r²SCAN+SOC gives Ti5TaC3N3 in P4mm a density of states within about 0.4 eV of the Fermi level of 0.321 states/eV per atom.
r2SCAN predicts that Zn2K3RbAs2H2 in Pm ([001] axis strained uniaxially by -1.2%) has a lowest optical phonon at the zone centre (negative if imaginary) of 49.48 cm⁻¹, a mean electronic relative permittivity of 5.180 and a long-wavelength refractive index (mean over directions) of 2.276.
r²SCAN-L gives AuPbSnBr7 in P1 (remark: doubtful) a hole mass (harmonic mean over directions) of 1.139 m_e.
PET-MAD-S 1.6 (machine-learned potential) gives PdSrF6 in Fm-3m a volume of 20.0 Å³/atom.